{"compound": "Ta5TiFe2", "space_group": "P-4m2", "method": "r2SCAN-L", "remark": "doubtful: it includes the strain energy of another functional's geometry", "mixing energy relative to Ta3Fe and Ti3Fe in the Pm-3n structure [meV per atom]": -5.761}